Formula	Symmetry	Case	Theory	Remark	Result
Ag2Pt3Sr	#191	-	SevenNet-0 (machine-learned potential)	-	elastic constant C44 33.19 GPa; Poisson's ratio (Hill average) 0.343; longitudinal speed of sound in a polycrystal 3.884 km/s; transverse speed of sound in a polycrystal 1.897 km/s; elastic Debye temperature 234.5 K
wolframite-type InVO4	P2/c	+1.5% biaxial strain in the (100) plane, other dimensions held	HSE12s	-	calculated smallest direct gap 3.234 eV
GaInAs2	R-3m	-	r²SCAN	-	lowest optical phonon at the zone centre (negative if imaginary) 67.30 cm⁻¹
ZnLiRbF6	#149	-	PET-MAD-S 1.6 (machine-learned potential)	without LO-TO splitting	highest zone-center phonon 486 cm⁻¹
MoFe5Ge2	#115	-	HSE	doubtful: the cell and its end members may not have kept one structure	energy of mixing from Fe3Ge and Mo3Ge in the Pm-3n structure 122.7 meV/atom
Li2CuVS3Se	Cm	-	GGA-PBEsol	doubtful	hole mass (harmonic mean over directions) 1.519 m_e
Li2B2STe2Se	#5	-	r²SCAN	without LO-TO splitting	highest zone-center phonon 623 cm⁻¹
Al3As3Si3SeS2	#157	-	rVV10	-	bulk modulus 35 GPa
Sc2InGaO6	P-3m1	-	r2SCAN+D3(BJ)	-	lowest optical phonon at the zone centre (negative if imaginary) 66.83 cm⁻¹; mean electronic relative permittivity 4.319; long-wavelength refractive index (mean over directions) 2.078; birefringence (extraordinary less ordinary index) -0.067
CaRuPb2O6	R-3	-	HSE	-	volume 13.7 Å³ per atom
B3N2P	#119	-2.4% uniaxial strain along [110]	r²SCAN	-	lattice constant a 2.758 Å; lattice constant c 11.93 Å; density 3.349 g/cm³; mean distance to the nearest neighbour 1.667 Å; shortest distance from B to its first shell of neighbours 1.627 Å; longest distance from B to its first shell of neighbours 1.632 Å
BiCuO2	#12	-	DFT-LDA	-	volume 16.7 Å³ per atom
Ge3Si	#51	-3% biaxial strain in the (010) plane	PET-MAD-S 1.6 (machine-learned potential)	without LO-TO splitting	highest zone-center phonon 422 cm⁻¹
AgW2Ta2	#139	-	MACE-MPA-0 (machine-learned potential)	doubtful: it relaxed to a cell whose proportions differ from the given one's by over 8%	shear modulus (Hill average) 64.59 GPa; Young's modulus (Hill average) 174.0 GPa; elastic constant C11 302.3 GPa; elastic constant C12 143.6 GPa; elastic constant C13 158.4 GPa; elastic constant C33 207.1 GPa
AuCs2Br	#63	-	GGA-PBEsol	-	lowest optical phonon at the zone centre (negative if imaginary) 14.65 cm⁻¹
Pb3SnS2Se2	#8	-	AK13	doubtful	hole mass (harmonic mean over directions) 0.218 m_e